Simulation summary

## Ir3Mn (I4/mmm), Mn-site Mg (Mg_Mn), 1 in 8
r²SCAN results
substitution energy: 0.30 eV

## LaAuIn (Pnma), (010) surface, 9.6 Å film
HSE06 results
remark: doubtful: the gap is so narrow that the bands may be crossed or inverted
theoretical band gap: 0.08 eV

## GaInCo2Ir2Hf2 (P-4m2), In-site Tl (Tl_In), 1 in 4
r²SCAN results
density of states within about 0.4 eV of the Fermi level: 0.307 states/eV per atom
spin polarisation near the Fermi level: 67.83 %
net spin moment of the cell: 8.233 μB
largest spin moment on one atom: 1.337 μB

## PuCaO4 (11-20) surface (R-3m), 3.8 Å film
HSE06 results
remark: doubtful: it includes the strain energy of another functional's geometry
surface energy: 0.49 J/m²

## β-Nb2C (P-31m), Nb-site As (As_Nb), 1 in 18
rev-vdW-DF2 results
remark: doubtful: it includes the strain energy of another functional's geometry
substitution energy: 3.49 eV

## Cu2CaP2 (100) surface (P4/nmm), 4.0 Å film
r²SCAN results
mean distance to the nearest neighbour: 2.408 Å
distance between the film's outermost nuclei: 2.660 Å
shortest distance between two atoms: 2.261 Å

## PbBiO2F (P21/m), In substituting for Pb, 1 in 6
PBE0 results
theoretical gap between filled and empty levels: 1.921 eV
net spin moment of the cell: 1 μB
largest spin moment on one atom: 0.159 μB

## gamma′-NiFe3N, Ni-site Co (Co_Ni), 1 in 8
PBEsol results
lattice constant a: 3.701 Å
mean distance from the doped site to its 12 nearest neighbours: 2.608 Å
change in volume per atom: 0.051 %

## LT-PtTiGe, Ge-site Mo (Mo_Ge), 25% Mo
sX-LDA results
remark: doubtful: the moment doesn't fit the electron count, so bands are partly filled on this k-mesh
theoretical gap between filled and empty levels: 0.000 eV
net spin moment of the cell: 2.25 μB
largest spin moment on one atom: 2.735 μB

## Cu2Ir3 (10-11) surface (R-3m), 9.2 Å film
HSE06 results
density of states within about 0.2 eV of the Fermi level: 0.678 states/eV per atom

## K2SBr6 (Fm-3m)
DD-r2SCANH results
theoretical band gap: 2.84 eV

## Zr2GaSb3 (P-4m2), Nb substituting for Zr, 1 in 8
PBEsol results
density of states within about 0.4 eV of the Fermi level: 0.358 states/eV per atom

## Al2Pt4LaMg (11-20) surface (R-3m), 6.4 Å film
PBEsol results
surface energy: 1.43 J/m²

## Ru4Nb4C3N (I4mm)
GAM results
remark: doubtful: the cell and its end members may not have kept one structure
energy of mixing from NbRuN and NbRuC in the P4/nmm structure: 0.458 meV/atom

## AuCoF6, Ni substituting for Co in a sheet, 1 in 4
HSEsol results
ionization potential: 10.31 eV

## ScZrRu2 (Fm-3m), neutral Sc vacancy, 32-atom cell, from the pure elements
PBEsol results
defect formation energy: 5.07 eV